{"formula": "BaZn(BO3)F", "sg": "P-6, hexagonal", "case": "Si atom occupying a B lattice site", "xc": "r2SCAN with HSE06 band edges", "N_unpaired (q = +1)": 0.00, "N_unpaired (q = 0)": 1, "N_unpaired (q = -1)": 0.00}
{"formula": "SrSnV2O8", "sg": "C2/c", "case": "F on O's site, site 8f at 0.04 0.28 0.09", "xc": "r2SCAN with HSE06 band edges", "N_unpaired (q = +1)": 0.00, "N_unpaired (q = 0)": 1}
{"formula": "Ga2S3 (digallium trisulfide)", "sg": "Imm2, orthorhombic", "case": "Zn atom occupying a Ga lattice site", "xc": "r2SCAN with HSE06 band edges", "remark": "further charges may be stable", "N_unpaired (q = 0)": 1, "N_unpaired (q = -1)": 0.00}
{"formula": "Y2ZnS4", "sg": "Pnma", "case": "Al on Zn's site", "xc": "r2SCAN with HSE06 band edges", "N_unpaired (q = +1)": 0.00, "N_unpaired (q = 0)": 1}